{"formula": "calcite-type gallium borate", "case": "-3% (0001) biaxial strain", "xc": "GGA-PBE", "calculated smallest direct gap [eV]": 4.183}
{"formula": "WSeO6", "sg": "P4mm", "xc": "r2SCAN meta-GGA", "remark": "doubtful: it includes the strain energy of another functional's geometry", "formation energy from the elements [eV per atom]": -1.14}